First-principles data

When the neutral O vacancy in rutile titanium dioxide (24-site supercell, μ_O at the O-rich limit) is calculated with SevenNet-l3i5+D3(BJ) (machine-learned potential), the defect formation energy is 4.75 eV.

We ran DFT (PBEsol) on a neutral Mg interstitial in MgHgSe2 [P3m1] (36-atom cell, from the pure elements) (remark: doubtful: it includes the strain energy of another functional's geometry) and found that its defect formation energy is -0.65 eV.